DFT results

We ran r2SCAN on Pb2SeTe (R-3m) (-1% biaxial strain in the (0001) plane) and found that its lowest optical phonon frequency at Γ (imaginary shown as negative) is 23.26 cm⁻¹. When BaSrMn2O6 (Fm-3m) is calculated with LDA+U (remark: not the ground state), the calculated electronic band gap is 0.00 eV. We ran PBE+D3(BJ) on monoclinic Cl<sub>4</sub>MgZn (C2/m) and found that its ΔH<sub>f</sub> is -1.60 eV atom⁻¹. When rhombohedral Hg<sub>3</sub>Mg<sub>2</sub>S<sub>4</sub>Se (R3m) is calculated with SevenNet-0 (machine-learned potential), the ΔH<sub>f</sub> is -0.60 eV atom⁻¹. We ran AM05 on orthorhombic CoNiPdPt (Cmmm) and found that its magnetization M is 0.82 Bohr magnetons per atom. When rhombohedral BeHg<sub>2</sub>Mg<sub>2</sub>Te<sub>5</sub> (R3m) is calculated with PBEsol+D3(BJ), the ΔH<sub>f</sub> is -0.28 eV atom⁻¹. When rhombohedral BePbSTe (R3m) is calculated with PET-OMat-S (machine-learned potential) (remark: doubtful: it includes the strain energy of another functional's geometry), the ΔH<sub>f</sub> is -0.45 eV atom⁻¹. We ran LDA on orthorhombic Co<sub>4</sub>Fe<sub>2</sub>MnNi<sub>5</sub> (Pmmm) (+1.2% axial strain in the [001] direction) and found that its calculated electronic band gap is 0.00 eV. When orthorhombic H<sub>2</sub>InKO<sub>2</sub> (Amm2) (external pressure of 6 GPa) is calculated with PBE, the density ρ is 3.920 g cm⁻³, the ⟨d<sub>NN</sub>⟩ is 1.426 angstrom and the ⟨d⟩ from the In site to its 10 NNs is 2.732 angstrom. We ran PBE on tetragonal CoHgO<sub>4</sub>Pb<sub>2</sub> (P4/mmm) and found that its magnetization M is 0.23 Bohr magnetons per atom. When Ni2GeSi (Pmm2) is calculated with PBE, the density of states N(E) averaged over approximately E<sub>F</sub> ± 0.2 eV is 0.323 states/eV per atom and the avg. Fermi velocity v<sub>F</sub> is 5.754 10⁵ m/s. We ran PBE on tetragonal Co<sub>6</sub>TaW (P4/mmm) (-1.2% axial strain in the [110] direction) and found that its density of states N(E) averaged over approximately E<sub>F</sub> ± 0.2 eV is 0.910 states/eV per atom, its spin polarisation in the vicinity of the Fermi level is 10.13 %, its largest local magnetic moment (spin contribution) is 0.213 μB, its E<sub>strained</sub> − E<sub>unstrained</sub> is 2.208 meV per atom and its uniaxial stress σ (positive in tension) is -4.883 GPa. We ran PBEsol on orthorhombic Cr<sub>3</sub>Fe<sub>3</sub>Ga<sub>2</sub> (Amm2) and found that its density ρ is 8.244 g cm⁻³, its ⟨d<sub>NN</sub>⟩ is 2.429 angstrom, its a is 4.101 angstrom, its cell length b is 5.065 angstrom, its unit cell dimension c is 8.979 angstrom and its ⟨d⟩ from the Ga site to its 12 NNs is 2.570 angstrom. We ran PBEsol on rhombohedral MgO<sub>5</sub>Zn<sub>4</sub> (R3m) and found that its V/N is 11.8 Å3/atom. We ran WC on a two-dimensional structure of SeTeW (+2.4% equibiaxial in-plane strain) and found that its ionization potential is 4.91 eV. We ran LDA on Nb2Mo3 (C2/m) (+2% uniaxial strain along [100]) and found that its density of states N(E) averaged over approximately E<sub>F</sub> ± 0.2 eV is 0.570 states/eV per atom.